DFT results

MACE-MPA-0 (machine-learned potential) gives potassium tantalum bismuth oxide (K₂TaBiO₆) (Amm2, No. 38) a modulus of rigidity (Hill average) of 60.90 GPa, an E_VRH of 147.6 GPa, a Poisson's ratio (Voigt–Reuss–Hill average) of 0.212, a longitudinal wave speed c_L in a polycrystal of 5.076 km/s, a transverse elastic wave velocity in the polycrystal of 3.070 km/s and an elastic-constant Debye temperature T_D of 414.3 K.
GGA-PBE gives spinel Ni₃O₄ a D(E) averaged from about 0.4 eV below to about 0.4 eV above E_F of 0.705 states/eV per atom and a maximum atom-resolved spin moment of 0.378 Bohr magnetons.
PBE+U predicts that Mg2NiAs2O8 (P21/c) has a formation energy per atom of -2.2 eV atom⁻¹.
r²SCAN gives Au₂As₂S₃TeSe₂ (Cm, No. 8) a D(E) averaged from about 0.2 eV below to about 0.2 eV above E_F of 0.358 states/eV per atom.
HSE predicts that gallium scandium nitride (GaSc₅N₆) (P6̄m2, No. 187) has a calculated minimum direct band gap of 2.606 eV.
PET-OMat-S (machine-learned potential) predicts that Ga₃Al₃AsP₅ (P1, No. 1) has a bulk modulus of 76 GPa.
PET-OMat-S (machine-learned potential) gives L1₀-ordered AgAu (uniaxial strain ∥ [100]: +2%) a strain energy E_s of 1.100 meV/atom and a σ (uniaxial, tension positive) of 0.910 GPa.
LDA predicts that manganese gallium aluminum germanide (Mn₂GaAlGe₂) (P4mm, No. 99) has a magnetic moment of 0.5 μ_B/atom.
r²SCAN predicts that ScCd2 (P6/mmm) (at 3 GPa) has a lowest zone-center optical phonon frequency (negative if imaginary) of 62.19 cm^-1.
PET-MAD-S 1.6 (machine-learned potential) gives the Cd-Pb-Bi compound CdPbBi₂ (P4̄m2, No. 115) (remark: doubtful: it relaxed to a cell whose proportions differ from the given one's by over 8%) a modulus of rigidity (Hill average) of 7.58 GPa, an E_VRH of 21.18 GPa, an elastic stiffness constant C11 of 40.30 GPa, an elastic stiffness constant C12 of 34.92 GPa, an elastic stiffness constant C13 of 31.11 GPa and an elastic stiffness constant C33 of 35.86 GPa.
EAM (force field) gives the Co-Pt-Ni compound Co₂PtNi₅ (P4/mmm, No. 123) a lowest zone-center optical phonon frequency (negative if imaginary) of 112.8 cm^-1.
PBE+D3 gives Hg5S3SeTe (R3m) (-4.5% biaxial strain in the (0001) plane) a strain energy E_s of 26.20 meV/atom and an average in-plane normal stress (+ tensile, − compressive) of -3.242 GPa.
r²SCAN gives tantalum niobium carbide (TaNb₂C₃) (P6̄m2, No. 187) a formation energy per atom of -0.3 eV atom⁻¹.
LDA gives zinc-blende BP (F-43m) (-1.5% uniaxial strain along [111]) a strain energy E_s of 3.460 meV/atom and a σ (uniaxial, tension positive) of -6.604 GPa.
PET-OMat-S (machine-learned potential) predicts that the Ca-Mg-Co-Al compound CaMgCo₂Al₈ (Cmmm, No. 65) has an atomic volume of 18 Å³/atom.
GGA-PBEsol gives ordered Ge₀.₆₂₅Si₀.₃₇₅ (P3m1, No. 156) a calculated energy band gap of 0.4 eV.